Computed values

We ran PET-MAD, harmonic, on a structure that the potential relaxed and DFT didn't on Ca<sub>3</sub>Y<sub>5</sub>Al<sub>4</sub> (P4/mmm, tetragonal) (element: Ca) and found that its root-mean-square displacement of Ca along one axis at 298 K by a learned potential is 0.137 Å.